According to GGA-PBE, GeHfO8SiZr in Pm, monoclinic has a me* of 0.86 m0.
At the DFT-LDA level, HfSSe in C2/m, monoclinic shows a me* of 0.44 m0.
At the optB88-vdW level, BiGeSbTe4 in R3m, rhombohedral shows a me* of 0.10 m0.
According to GGA-PBEsol, AlGaIn2O6 in R3, rhombohedral has a me* of 0.22 m0.
According to GGA-PBE, a two-dimensional structure of MoO6W in Pmn21, orthorhombic (1 layer) has a me* of 0.49 m0.
According to GGA-PBE, Na3PSe4 (sodium tetraselenophosphate) in P-421c, tetragonal has a me* of 0.55 m0.
According to r²SCAN, O6Si2Sn in C222, orthorhombic has a me* of 0.62 m0.
At the PBE+D3 level, AsBi2I4S4Sb in Pm, monoclinic shows a me* of 0.33 m0.
According to GGA-PBEsol, In3O6Sc in R32, rhombohedral has a me* of 0.26 m0.
According to PBE+D3(BJ), a sheet of β-TeO2 in Pbca (1 layer) has a me* of 0.52 m0.
At the rev-vdW-DF2 level, α-stannous selenide in Pnma, orthorhombic shows a me* of 0.15 m0.
According to PBE+D3(BJ), a two-dimensional structure of massicot (plumbous oxide) (3 layers) has a me* of 0.32 m0.
At the revPBE level, BaSrZrTiO6 in Pmmm shows a me* of 0.63 m0.
At the GGA-PBE level, Al2N4ScY in R-3m, rhombohedral shows a me* of 0.33 m0.
According to GGA-PBEsol, Cd3Mg2O6Zn in Cm, monoclinic has a me* of 0.16 m0.
At the PBE+D3(BJ) level, MgCdCl4 in C2/m shows a me* of 0.45 m0.
At the GGA-PBE level, BaHf2O6Sr in Cmmm, orthorhombic shows a me* of 0.50 m0.
At the LAK level, CdO7Si2Sr2 in P-421m, tetragonal shows a me* of 0.46 m0.
At the PBE+D3 level, AlAsGa3In2P5 in P1, triclinic shows a me* of 0.09 m0.
According to DFT-LDA, BiSb2ScTe6 in Pm, monoclinic has a me* of 0.39 m0.
At the vdW-DF-cx level, Hf2S5Se3Sn2 in Cm, monoclinic (remark: doubtful) shows a me* of 0.50 m0.
At the PBE+D3(BJ) level, SSe3W2 in P2/m, monoclinic (remark: doubtful) shows a me* of 0.47 m0.
According to r2SCAN+D4, a two-dimensional structure of Sb2Se2Te in R-3m, rhombohedral (2 layers) (remark: doubtful: the k-points may have missed a band edge, or a crossing of bands) has a me* of 0.11 m0.
At the GGA-PBEsol level, Ta5NbO15 in P1 shows a me* of 2.69 m0.